First-principles data

| Compound | Space group | Functional | Volume [Å³/atom] |
|---|---|---|---|
| cubic Co₂FeAl | Fm3̄m | EAM (force field) | 12.2 |